Calculated properties

With G0W0@ωB97X-D3(BJ)//ωB97X-D3(BJ), we obtain for gaseous InCl(NMe3) (name: chloro(trimethylamine)indium) an electron binding energy of occupied level 1, numbered downward from the highest with degenerate levels taken together of 8.2 eV.